DFT results

Calculations on Co2NiSi6 (P-3m1, #164) with DFT (PBEsol) yield a volume of 12.7 Å³ per atom.
Calculations on CdMg4Te5 (Cm) with DFT (PBEsol) yield a volume of 33.6 Å³ per atom.